Y2ScIn3Se6 in C2/m, (010)-oriented surface, 12.0-Å-thick slab by MS1 => electron affinity 2.86 eV
RbLiPdF6 in P312, (11-20)-oriented surface, 5.2-Å-thick slab by HSE06 => mean distance to the nearest neighbour 1.916 Å, distance between the film's outermost nuclei 4.665 Å, shortest distance between two atoms 1.697 Å
LaSc2Rh9 in C2/m, (100)-oriented surface, 4.2-Å-thick slab by HSE06 => density of states within about 0.2 eV of the Fermi level 0.743 states/eV per atom
Pb2ZrNbO6 in R3m, substitutional Ag impurity at the Pb site (AgPb) (site 1 of 2), sublattice concentration 1/8 by HSE06 (remark: doubtful) => substitution energy -0.63 eV
Y2Cu2O5 in C2/m, (010)-oriented surface, 7.8-Å-thick slab by HISS => theoretical band gap 0.56 eV
Rh8Al in I4/mmm, (110)-oriented surface, 17.0-Å-thick slab by r²SCAN => work function 4.95 eV
HgZn4S2Te3 in Cm, (010) surface, 8.3 Å film by HSE06 => electron affinity 3.45 eV
Mo3VTe8 in Pmm2, neutral Te monovacancy (v_{Te}) (site 3 of 4), 24-site supercell by HSE06 => density of states within about 0.4 eV of the Fermi level 0.196 states/eV per atom, spin polarisation near the Fermi level -9.93 %, net spin moment of the cell 1.7 μB, largest spin moment on one atom 1.987 μB
Li2ZnGeO4 in Pmn2_1, (110)-oriented surface, 8.2-Å-thick slab by HISS => ionization energy 7.72 eV
Zr5Sn3C in P6_3/mcm, substitutional Sb impurity at the Sn site (SbSn), sublattice concentration 1/12 by PBEsol => substitution energy -0.42 eV
Cs2AgPbBr3Cl3 in Fmm2 by PBEsol => density of states within about 0.4 eV of the Fermi level 0.164 states/eV per atom, highest zone-centre vibration of the computed cell 223.2 cm⁻¹
Ta2Ge in I4/mcm by OFR2 => density of states within about 0.4 eV of the Fermi level 0.595 states/eV per atom
Mg3ZnV2O8 in R-3m by MACE-MPA-0 (machine-learned potential) => transverse speed of sound in a polycrystal 4.051 km/s, elastic Debye temperature 608.6 K
Zn3In2Se6 in R3, substitutional Br impurity at the Se site (BrSe) (site 1 of 4), sublattice concentration 1/18 by r²SCAN => lattice constant a 7.045 Å, lattice constant c 20.18 Å, mean distance from the doped site to its 4 nearest neighbours 2.937 Å, change in volume per atom 2.066 %
MoCoNi2Si5 in Imm2, (010)-oriented surface, 5.7-Å-thick slab by optPBE-vdW (remark: doubtful: it includes the strain energy of another functional's geometry) => surface energy 1.61 J/m2
Hf5PtZn4 in P4/mmm, (101)-oriented surface, 6.5-Å-thick slab by HSE06 (remark: doubtful: it includes the strain energy of another functional's geometry) => surface energy 1.84 J/m2
LaIr3Rh2 in Cmmm by PBEsol => volume 17.2 Å³/atom
YAgZrS4 in Imma, substitutional Bi impurity at the S site (BiS) (next to 1 Ag, 2 Y and 1 Zr), sublattice concentration 1/16 by HSE06 => theoretical widest gap near the Fermi level 0.468 eV, theoretical gap between filled and empty levels 0.000 eV
orthorhombic antiperovskite Sr3SiO by SevenNet-0 (machine-learned potential) => energy of formation -1.35 eV/atom
Rb2OsF6 in Fm-3m by SevenNet-l3i5 (machine-learned potential) => bulk modulus 14 GPa
PtAgBi6 in R-3, neutral Ag monovacancy (VAg), 32-site supercell by r²SCAN => mean outward shift of the defect site's first shell of neighbours -0.103 Å, largest shift of a host atom 0.158 Å
ordered FeGa0.5Al0.5 in P4/mmm, neutral Al monovacancy (VAl), relative to the pure elements, supercell of 32 atoms by PBEsol => defect formation energy 2.59 eV
HgGa2Po4 in I-42m, (101)-oriented surface, 16.5-Å-thick slab by HSE06 => theoretical smallest direct gap 0.835 eV
SnGePb3Si3 in Cm by WC => density of states within about 0.4 eV of the Fermi level 0.180 states/eV per atom